Simulation summary

crystal & symmetry & method & remark & ΔE (vs. I4/mmm phase) [meV/atom] \\
\hline
tin selenide & F-43m, #216 & LDA & - & 306.0 \\
AgLa$_2$Tb & Imm2, #44 & HSE03 & not the ground state; doubtful: it includes the strain energy of another functional's geometry & 65.97 \\
Ag$_2$AlZn$_5$ & Pbam, #55 & r2SCAN-L & doubtful: it includes the strain energy of another functional's geometry & -4.31 \\